Computed values

r2SCAN+rVV10 run on trigonal Li₆Zn₂In₄Ga₈Se₁₂S₅ (P3̄m1, #164) finished: computed band gap E_g = 1.04 eV
G0W0 with spin-orbit coupling run on monoclinic Ca₃Al₂Ge₃O₁₂ (C2, #5) finished: computed band gap E_g = 6.21 eV; vs experiment: Ca3Al2Ge3O12 (garnet, Ia-3d): optical gap = 6.0 eV (approximate, absorption edge near 210 nm, diffuse reflectance)
HSE06 run on trigonal BaBi₂O₆ (P3̄1m, #162) finished: computed band gap E_g = 2.81 eV; vs experiment: optical gap = 1.93 eV (diffuse reflectance)
r2SCAN run on tetragonal BeZnSn₂As₄ (I4̄, #82) finished: computed band gap E_g = 0.78 eV
HSE06 run on orthorhombic CsSb₂I₇ (Fmm2, #42) finished: computed band gap E_g = 1.20 eV
r2SCAN+rVV10 run on tetragonal Cd₄BeSe₅ (I4̄, #82) finished: computed band gap E_g = 1.48 eV
HSE06 run on monoclinic VO₂F (vanadium dioxyfluoride) (Cc, #9) finished: computed band gap E_g = 3.31 eV
HSE06 run on tetragonal Li₂Ca₂Sc₃Ni₄Zn₃Sb₇ (I4̄m2, #119) finished: computed band gap E_g = 0.16 eV
HSE06 run on Ac2O3 (Cmcm) finished: computed band gap E_g = 4.84 eV
HSE06 run on tetragonal MgZnCl₄ (I4₁cd, #110) finished: computed band gap E_g = 6.08 eV
r2SCAN run on cubic Ni₃Zn (Pm3̄m, #221) finished: computed band gap E_g = 0.00 eV
HSE06 run on monoclinic SrCu₂Sn₂Te₄ (Cm, #8) finished: computed band gap E_g = 0.62 eV
r2SCAN run on BiNbO4 (C2/c) finished: computed band gap E_g = 2.94 eV; vs experiment: BiNbO4 (phase not stated): band gap = 3.5 eV
optB86b-vdW run on rhombohedral BiSiS₃ (R3̄, #148) finished: computed band gap E_g = 1.04 eV
HSE06 run on orthorhombic HgCdAs₂P₂ (C222₁, #20) finished: computed band gap E_g = 0.83 eV
DD-r2SCANH with spin-orbit coupling run on MoTe3O9 (R-3) finished: computed band gap E_g = 4.01 eV
r2SCAN run on triclinic Sr₃CaB₈O₁₆ (P1̄, #2) finished: computed band gap E_g = 6.28 eV
HSE06 run on triclinic CsInHf₇O₁₆ (P1, #1) finished: computed band gap E_g = 5.92 eV
HSE06 run on orthorhombic RaBaCe₂As₄ (Imma, #74) finished: computed band gap E_g = 0.94 eV
r2SCAN+rVV10 run on hexagonal ScBr₃ (scandium bromide) (P6₃/mcm, #193) finished: computed band gap E_g = 2.20 eV; vs experiment: ScBr3 (R-3): optical gap = 3.5 eV (p to d band edge, approximate, optical absorption)
r2SCAN run on triclinic GaAl₃Se₆ (P1, #1) finished: computed band gap E_g = 2.05 eV
HSE06 run on orthorhombic Rb₃CuO₂F₂ (Cmcm, #63) finished: computed band gap E_g = 3.15 eV
HSE06 run on NaPa3O8 (Pm-3m) finished: computed band gap E_g = 4.05 eV
PBEsol run on orthorhombic TiVPt₄ (Pmmm, #47) finished: computed band gap E_g = 0.00 eV
r2SCAN run on tetragonal LiPd₄O₅ (P4₂/mmc, #131) finished: computed band gap E_g = 0.00 eV
HSE06 run on GeS2 (I-42d) finished: computed band gap E_g = 3.79 eV; vs experiment: GeS2 (amorphous): optical gap = 3.15 eV
DD-r2SCANH with spin-orbit coupling run on orthorhombic Zn₂BeO₃ (Imm2, #44) finished: computed band gap E_g = 4.79 eV
HSE06 run on orthorhombic Pb₂HfO₆ (Pnnm, #58) finished: computed band gap E_g = 1.72 eV
r2SCANh run on trigonal Zn₃Zr₂TiN₆ (P31m, #157) finished: computed band gap E_g = 2.77 eV
HSE06 run on tetragonal CuGaGe₂P₄ (I4̄2m, #121) finished: computed band gap E_g = 0.71 eV
r2SCAN+rVV10 run on LiAgCl2 (R-3m) finished: computed band gap E_g = 3.11 eV
HSE06 run on tetragonal Zn₆Ge₅SiAs₁₂ (I4̄, #82) finished: computed band gap E_g = 0.96 eV